DFT results

Formula, Space group, Method, Volume [Å³ per atom]
RhBaSi3, "I4mm, No. 107", DFT-r2SCAN, 19.4
CsRbK2Au2Bi2, Pm, MACE-MPA-0+D3(BJ) (machine-learned potential), 37.4